C1 S2 Sc1 Y2 in P6₃/mmc, hexagonal | DFT (PBEsol) | density 4.60 g/cm³ | energy above competing phases 107 meV/atom | states at Fermi level 0.45 per eV per atom